Simulation summary

According to HSE06+D3(BJ), a sheet of ZrNbSe4 [P2/m] (1 layer) (remark: doubtful) has an E_vac − EF of 5.14 eV. At the DFT (PBEsol) level, the (110) surface of Y2Sc3 [I4/mmm] (4.8 Å film) shows an E_vac − EF of 2.87 eV. According to r2SCAN meta-GGA, the (112̄0) face of NiAg₂Cu₄ [R3m] (film thickness 6.6 Å) has an E_vac − EF of 4.26 eV. According to r2SCAN meta-GGA, the (010) face of NbPtGe [Pnma] (film thickness 3.9 Å) has an E_vac − EF of 4.44 eV. At the DFT (PBEsol) level, the (110) face of Y₃Co₂Ni [P4/mmm] (film thickness 7.0 Å) shows an E_vac − EF of 3.56 eV. At the HSE12 level, the (010) face of Zn₃In [Cmcm] (film thickness 12.6 Å) shows an E_vac − EF of 4.15 eV. At the optB86b-vdW level, the (001) face of RuAl₂ [Fddd] (film thickness 8.8 Å) shows an E_vac − EF of 4.66 eV. According to r2SCAN+D3(BJ)-ATM+SOC, the (101̄0) face of WRh₅ [P6̄2m] (film thickness 4.1 Å) has an E_vac − EF of 4.28 eV. At the r2SCAN-L level, the (110) face of Sc₃Ru₂Ir [P4/mmm] (film thickness 9.0 Å) shows an E_vac − EF of 4.06 eV. According to MS1, the (10-10) surface of Ta2NbC3 [P-3m1] (8.2 Å film) has an E_vac − EF of 4.12 eV. According to r2SCAN meta-GGA, the (101̄1) face of Ti₄In₃ [P6₃/m] (film thickness 7.8 Å) has an E_vac − EF of 3.98 eV. According to TASK, the (101̄0) face of Pt₅Al [P6̄2m] (film thickness 8.3 Å) has an E_vac − EF of 5.08 eV. According to DFT (PBEsol), the (101̄0) face of Ru₅Rh [R32] (film thickness 5.4 Å) has an E_vac − EF of 4.63 eV. According to DFT (PBEsol), the (110) face of L10 FeNi [P4/mmm] (film thickness 7.0 Å) has an E_vac − EF of 4.73 eV. At the optB86b-vdW level, the (11-20) surface of TaNi2P2 [P-3m1] (14.6 Å film) shows an E_vac − EF of 4.94 eV. At the DFT-LDA level, the (110) face of chromium monosilicide [P4/nmm] (film thickness 10.6 Å) shows an E_vac − EF of 4.85 eV. In experiments on CrSi (P213), the work function is 3.47 eV (298 K).